DFT results

formula, space group, functional, spread of the onset of absorption between polarisations [eV], electronic permittivity by independent particles, limiting solar efficiency of a film 500 nm thick [%], absorption coefficient at 589 nm [per μm]
Li2MgSi4Se2S2, "P-3m1, #164", r2SCAN+rVV10 with independent particles and HSE06's gap, 1.34, 6.93, 23.5, 2.44